| Compound | Space group | Functional | Volume per atom [A^3/atom] |
|---|---|---|---|
| orthorhombic Ga2AlN2P | Imm2, No. 44 | r2SCAN | 13.7 |